intermetallic YScPd (P31m) / r2SCAN+SOC / electronic density of states near the Fermi level (within about 0.4 eV) 1.004 states/eV per atom
AlB2-type VB$_2$, Ru-on-vanadium substitution, 1 of 8 replaced / r2SCAN meta-GGA / electronic density of states near the Fermi level (within about 0.4 eV) 0.426 states/eV per atom